{"compound": "Rb2CsNbO4", "space_group": "I-42m", "system": "+1.5% shear strain between [001] and [100]", "method": "PBEsol", "remark": "doubtful", "harmonic mean of the directional hole effective masses [m0]": 2.882}
{"compound": "Ag₅RhPt₂", "space_group": "P3m1, trigonal", "method": "PBEsol", "density of states within about 0.2 eV of the Fermi energy [states/eV per atom]": 0.721, "electron spin polarization in an energy window around EF [%]": -5.75}
{"compound": "HfGeSe₄", "space_group": "I4₁/a, tetragonal", "method": "SevenNet-l3i5 (machine-learned potential)", "remark": "without LO-TO splitting", "highest Γ-point phonon frequency [cm-1]": 217}
{"compound": "RhCo₆Al", "space_group": "P6̄m2, hexagonal", "method": "optB86b-vdW", "computed bandgap [eV]": 0.0}
{"compound": "Au₂CuBi", "space_group": "P4/mmm, tetragonal", "method": "PBEsol", "lowest zone-centre optic mode frequency (negative when imaginary) [cm-1]": 21.38}
{"compound": "C₃BrN", "space_group": "P2₁/m, monoclinic", "method": "PET-MAD-S 1.6+D3(BJ) (machine-learned potential)", "remark": "without LO-TO splitting", "highest Γ-point phonon frequency [cm-1]": 2299}
{"compound": "Ti₂FeIr", "space_group": "P4/mmm, tetragonal", "method": "PBEsol", "net spin moment [μ_B/atom]": 0.2}
{"compound": "TaW₃Cu₂", "space_group": "Cmmm, orthorhombic", "system": "uniaxial strain ∥ [010]: +1.5%", "method": "r2SCAN+SOC", "density of states within about 0.2 eV of the Fermi energy [states/eV per atom]": 0.674}
{"compound": "C₁₈H₁₂N₄", "space_group": "P1̄, triclinic", "system": "at 1.5 GPa", "method": "r2SCAN+D3(BJ)", "electron effective mass m* [m0]": 0.87}
{"compound": "Si₈C₂SnGe₅", "space_group": "Fmm2, orthorhombic", "method": "PBEsol", "density of states within about 0.4 eV of the Fermi energy [states/eV per atom]": 0.168}
{"compound": "vanadium arsenide", "space_group": "I4₁md, tetragonal", "method": "r2SCAN", "D_calc [g/cm^3]": 6.977, "average nearest-neighbor distance ⟨dNN⟩ [Å]": 2.483, "lattice constant a [Å]": 3.291, "cell parameter along the c axis [Å]": 11.06, "mean As-site bond distance (CN = 6) [Å]": 2.493, "experiment": "VAs (Pnma): density 6.28 g/cm³"}
{"compound": "Pt₅Cu₃", "space_group": "Cmmm, orthorhombic", "method": "MACE-MPA-0 (machine-learned potential)", "bulk modulus B0 [GPa]": 199}